Within DFT-HSE06, an O vacancy in a stack of amorphous HfO2 between TiN(001) electrodes with 5.2 more O per nm² (5.6 Å from the electrode's outer plane at interface 2, in the amorphous HfO2, at a site bonded to 3 Hf, 8.6×10¹³ per cm²) (remark: one site in one model; the defect moves or rebonds away from this site; includes another atom's leaving its site; includes a wider rearrangement of the stack; not checked against measurements) is found to have a formation energy at the Fermi energy of the electrode, using the O2 molecule as the chemical potential reference of 1.92 eV, a scavenging energy to move this site's O into the electrode (negative if favourable), on an inner site of the electrode's N, which is pushed towards the interface or into it of 2.59 eV and a reaction energy for moving this site's oxygen atom to the nearer interface (negative = exothermic) of 0.43 eV.